We ran RPBE//r2SCAN+rVV10 on the reaction GeCl2(g) + H* → GeHCl2* (insertion in a surface bond) at a surface Si atom on Si(110) surface with H termination (periodic surface cell, 1.25 nm²) (remark: not checked against measurements) and found that its adsorption energy before reaction (negative if bound) is 0.09 eV and its reaction energy (from the separated reactants to the product) is 0.02 eV.
We ran RPBE//r2SCAN+rVV10 on the reaction O-H* + SiH3(NiPr2) → O-SiH3* + HNiPr2 (first ligand exchange) on α-cristobalite SiO2(101) with 4.9 single silanols per nm² (1.63 nm² cell) (remark: not checked against measurements) and found that its adsorption energy before reaction (negative if bound) is 0.27 eV, its reaction energy (from the separated reactants to the separated products) is -0.70 eV, its reaction energy (from the separated reactants to the adsorbed products, before desorption) is -0.07 eV and its desorption energy of the gaseous product is -0.64 eV.